First-principles data

At the r2SCAN on r2SCAN+rVV10 geometries level, the reaction Si-O + HBr → Si-Br + H-O of one molecule with one Si-O bond in amorphous La2Si2O7 (at one 1.66 Å bond picked as typical, with the attacked Si bonded to 4 O, and the leaving O to 2 Si at an angle of 118° to the bond) (remark: barely checked against measurements; a learned potential made the glass; other bonds change too; probably about 0.2 eV too low, to judge by coupled cluster on molecules; the search is unsure in glasses with a metal; the highest of 3 saddles; a higher saddle may lie on the way) shows a saddle-point energy (isolated molecule + pristine glass taken as zero) of 2.32 eV.
At the r2SCAN on r2SCAN+rVV10 geometries level, the reaction As-Se + H2 → As-H + H-Se of one molecule with one As-Se bond in a-As₂Se₃ (lowest among the bonds of this kind examined) (remark: barely checked against measurements; a learned potential made the glass; probably about 0.2 eV too low, to judge by coupled cluster on molecules) shows a saddle-point energy (isolated molecule + pristine glass taken as zero) of 1.20 eV.
According to r2SCAN on r2SCAN+rVV10 geometries, the reaction Si-O + H2 → Si-H + H-O of one molecule with one Si-O bond in amorphous SiOₓ with x = 1.5 (modelled as Si44O66) (at one 1.6 Å bond picked as typical, with the attacked Si bonded to 4 O, and the leaving O to 2 Si at an angle of 156° to the bond) (remark: barely checked against measurements; the glass is a bond-switching model; probably about 0.2 eV too low, to judge by coupled cluster on molecules; the attacked bond doesn't fully break; a higher saddle may lie on the way) has a saddle-point energy (isolated molecule + pristine glass taken as zero) of 2.64 eV and a ΔE‡ relative to the molecule's lowest minimum beside the bond of 2.34 eV.
At the r2SCAN on r2SCAN+rVV10 geometries level, the reaction Sn-O + H2 → Sn-H + H-O of one molecule with one Sn-O bond in amorphous ZnSnO3 (at one 1.96 Å bond picked for a low product, with the attacked Sn bonded to 5 O, and the leaving O to 1 Sn and 2 Zn at angles of 110° and 112° to the bond) (remark: barely checked against measurements; a learned potential made the glass; other bonds change too; probably about 0.2 eV too low, to judge by coupled cluster on molecules; the search is unsure in glasses with a metal; reducing the cations instead may be far more favourable; the attacked bond doesn't fully break) shows a saddle-point energy (isolated molecule + pristine glass taken as zero) of 1.66 eV and a ΔE‡ relative to the molecule's lowest minimum beside the bond of 0.92 eV.
According to RPBE//r2SCAN+rVV10, the reaction Sb(CH3)3(g) → Sb(CH3)2* + CH3* (dissociative adsorption) at the two atoms of one dimer (bare As and bare As) on clean GaAs(001)-β2(2×4) (the dimer is a top one, 2.55 nm² cell) (remark: r2SCAN+rVV10 missed its lab check on barriers; a higher saddle may lie on the way) has an energy of the transition state above the separated reactants of 2.65 eV and an activation energy of the reverse reaction of 1.00 eV.
At the HSE06-D3(BJ)//r2SCAN+rVV10 with a CCSD(T) cluster correction level, the etch step (*O)3Si(CH3) + Cl(g) → (*O)3Si(CH2•) + HCl(g) (Cl• taking H) on α-cristobalite SiO₂(101) surface with 4.9 single silanols/nm² (simulation box with 1.63 nm² in-plane area) (remark: this method missed its lab check on barriers; semilocal DFT tends to lower or remove radicals' barriers; without the halogen atom's spin-orbit coupling) shows a ΔE_TS vs. isolated reactants of 0.05 eV.
At the r2SCAN+rVV10 level, the reaction Si-O + NH3 → Si-NH2 + H-O of one molecule with one Si-O bond in a-Y₂Si₂O₇ (single typical site: bond length 1.67 Å, Si under attack with 4 O neighbors, departing O with 2 Si neighbors and a bond angle of 123°) (remark: barely checked against measurements; a learned potential made the glass; other bonds change too; probably about 0.2 eV too low, to judge by coupled cluster on molecules; the search is unsure in glasses with a metal) shows a saddle-point energy (isolated molecule + pristine glass taken as zero) of 2.65 eV.
According to r2SCAN on r2SCAN+rVV10 geometries, the reaction Si-Si + HCl → Si-Cl + H-Si of one molecule with one Si-Si bond in hydrogenated amorphous silicon, with 10% H (modelled as H12Si108) (lowest found in a search over such bonds) (remark: barely checked against measurements; a learned potential made the glass; some cells of the glass have a lower form; probably about 0.2 eV too low, to judge by coupled cluster on molecules; the molecule may have easier ways to react; the attacked bond doesn't fully break) has a saddle-point energy (isolated molecule + pristine glass taken as zero) of 0.22 eV.